Calculated properties

| Formula | Theory | Remark | Reaction threshold energy from thermochemistry at 0 K [eV] |
|---|---|---|---|
| the gas-phase dissociative electron attachment e⁻ + Zn(OMe)2 → Zn(OMe) + OCH3⁻ | PBE0-D3(BJ)//ωB97X-D3(BJ) | not checked against measurements | 1.92 |
| the gas-phase dissociative ionization e⁻ + BF(OH) → BF + OH⁺ + 2 e⁻ | ωB97M-V//ωB97X-D3(BJ) | not checked against measurements | 16.89 |
| gas-phase dissociative ionization e⁻ + AlH2(NMe3) → AlH(NMe3) + H⁺ + 2 e⁻ | B2GP-PLYP-D3(BJ)//ωB97X-D3(BJ) | not checked against measurements | 16.09 |
| gas-phase dissociative ionization e⁻ + SnMe2(tBu) → SnMe2⁺ + tBu + 2 e⁻ | ωB97M-V//ωB97X-D3(BJ) | not checked against measurements | 8.93 |
| gas-phase ion-pair formation e⁻ + PCl2(SMe) → PCl2⁺ + SMe⁻ + e⁻ | PBE0-D3(BJ)//ωB97X-D3(BJ) | not checked against measurements | 9.62 |
| gas-phase dissociative ionization e⁻ + SnCl4(SMe2) → SnCl4 + Me2S⁺ + 2 e⁻ | PBE0-D3(BJ)//ωB97X-D3(BJ) | not checked against measurements | 9.00 |
| gas-phase dissociative electron attachment e⁻ + Si(NMe2)(OEt) → Si(OEt) + NMe2⁻ | B2GP-PLYP-D3(BJ)//ωB97X-D3(BJ) | not checked against measurements | 3.48 |
| gas-phase dissociative electron attachment e⁻ + AlH(NEtMe2) → Al(NEtMe2) + H⁻ | B2GP-PLYP-D3(BJ)//ωB97X-D3(BJ) | not checked against measurements | 2.52 |